First-principles data

Compound & Space group & Case & Functional & Result & experimental value \\
\hline
Mg2AsI & R3m & (11-20) surface, 4.5 Å film & HSE06@PBE & E_vac − E_VBM 5.7 eV & - \\
CoB & Pnma & (001) surface, 5.8 Å film & DFT (LDA) & theoretical band gap E_g 0.0 eV & bulk CoB (Pnma): band gap = 0 eV (a metal, no gap) \\